Computed values

WC predicts that Ba3SrH6Br2 (Cm) (remark: doubtful: it includes the strain energy of another functional's geometry) has an energy of mixing ΔE_mix (reference states: Ba₂H₃Br and Sr₂H₃Br, both in space group P-3m1) of 5.382 meV atom⁻¹.